Simulation summary

| Compound | System | Method | Remark | Result |
|---|---|---|---|---|
| an In dangling bond (backed by two P and one O) near the interface of Al2O3 on In-terminated InP(001) | 0.4 Å into the InP from interface 2, the lower cation-terminated (001) face of InP against Al2O3, total charge 0, reaction: In• + HCl → In-Cl + H | LC-ωPBE | one path at one site in one model; the dangling bond's spin starts on another atom; the released atom ends up bonded, not free; may include a change elsewhere in the stack; not checked against measurements | initial-state energy relative to the isolated neutral dangling bond and gas-phase HCl 0.45 eV; transition-state energy, ETS, with the bare neutral dangling bond and HCl in the gas phase as the energy zero 0.64 eV; energy change from the isolated neutral dangling bond and gaseous HCl to the final state -1.23 eV |
| O₂Si≡Si• centre near the SiO₂/Si(111) interface | 1.4 Å into the amorphous SiO2 from interface 1, total charge 0, reaction: Si• + HCl → Si-Cl + H | HISS | one path at one site in one model; the released atom ends up bonded, not free; an end point may not be fully relaxed; the path dips below its start; not checked against measurements | initial-state energy relative to the isolated neutral dangling bond and gas-phase HCl 0.54 eV |